DFT results

amorphous-phase InGaZnO$_4$, Zn atom (bonded to 4 O; 3.41 Å from the defect) at interstitial H (charge -1; as a hydroxyl; nearest metals Zn at 2.4 Å, Ga at 2.7 Å, In at 2.8 Å, In at 2.9 Å and Zn at 3.3 Å) by LAK on r²SCAN geometries (remark: such values missed their lab check; a learned potential made the glass; metals trap two of the electrons, and in HSE06 such forms are almost never as stable as charge +1; includes a lasting rearrangement of the glass) → C_Q(⁶⁷Zn) -15.4 MHz
NiSi(010) without adsorbates, in the Pnma convention that takes b as the shortest axis, reaction aniline → NHPh* + H* (by N-H scission), 1.13 nm² cell by rev-vdW-DF2//r²SCAN+rVV10 (remark: r2SCAN+rVV10 missed its lab check on barriers; the slab has a lower form) → activation energy from the adsorbed state 0.94 eV, saddle-point energy relative to the isolated reactants -0.98 eV